Task: estimate the r2SCAN+U result for tetragonal CuMgFeO₃ (P4/nmm, No. 129).
Answer: net spin moment 0.0 μB/atom

Task: estimate the r²SCAN result for wurtzite ZnTe (P6₃mc, No. 186).
Answer: high-frequency dielectric constant ε∞ (r2SCAN) 7.64
When ZnTe (zincblende, F-43m) is measured, the electronic permittivity is 7.3.